formula, space group, case, method, average DOS within approximately ±0.2 eV of the Fermi level [states/eV per atom]
Ag2Cu3Al2(0 0 1) slab, C2/m, slab thickness = 6.9 Å, vdW-DF2, 0.287
Ca5LaN4(0 1 0) slab, C2/m, slab thickness = 5.4 Å, DFT (r2SCAN), 0.297
MgZrZn2, -, "(110) film, approximately 9 Å thick, with Ag on the outermost Mg sites", DFT (r2SCAN), 0.689
Ba5ZnIn2, -, "(010) film, ~7 Å thick, indexed on the ordered crystal's axes, outermost Ba replaced by La", hybrid DFT (HSE06), 0.885